Computed values

| Crystal | Case | Method | Remark | Core-level F 1s binding energy (from the vacuum level of the adsorbate-free surface, calibrated to one measured line) [eV] |
|---|---|---|---|---|
| pristine monoclinic HfO2(001) | F atom (in F3Si; bonded to Si; one of 2 alike) of reacted SiF4 (split into F3Si (on Hf and O) and F (on Hf)), at a coverage of 0.95/nm² | HSE06 ΔSCF on r2SCAN+rVV10 geometries | its lab check passed, but had no case like this; the surface is metastable, as it has a lower form; other products may be lower | 693.16 |